Simulation summary

| compound | system | method | result |
|---|---|---|---|
| [Ni(C$_{6}$H$_{4}$NO$_{2}$)(H$_{2}$O)$_{4}$]⁺ in aqueous solution | octahedral, triplet, ligand bound by 1 carboxyl O and 1 ring N; ligand, in any protonation state: picolinate | B3LYP-D4/C-PCM with 12 explicit outer waters | ⟨r(Ni–O_carboxyl)⟩ 2.056 Å; average Ni–N(ring) bond length 2.061 Å; mean Ni–O(water) bond distance 2.119 Å; no. of H-bonds donated to outer H₂O 7; hydrogen-bond number N$_{HB}$ (donor: outer waters, acceptor: solute) 5 |
| [Ni(C$_{2}$O$_{4}$)$_{2}$(H$_{2}$O)$_{2}$]²⁻ in aqueous solution | octahedral, triplet, ligand bound by 4 carboxyl O; ligand, in any protonation state: oxalate | B3LYP-D4/C-PCM with 12 explicit outer waters | ⟨r(Ni–O_carboxyl)⟩ 2.067 Å; mean Ni–O(water) bond distance 2.097 Å; no. of H-bonds donated to outer H₂O 3; hydrogen-bond number N$_{HB}$ (donor: outer waters, acceptor: solute) 9 |
| Ni(C$_{2}$O$_{4}$)(OH)(H$_{2}$O)$_{3}$⁻ (aq) | octahedral, triplet, ligand bound by 2 carboxyl O; ligand, in any protonation state: oxalate | B3LYP-D4/C-PCM with 12 explicit outer waters | ⟨r(Ni–O_carboxyl)⟩ 2.074 Å; average Ni–OH bond length 2.026 Å; mean Ni–O(water) bond distance 2.135 Å; no. of H-bonds donated to outer H₂O 5; hydrogen-bond number N$_{HB}$ (donor: outer waters, acceptor: solute) 9 |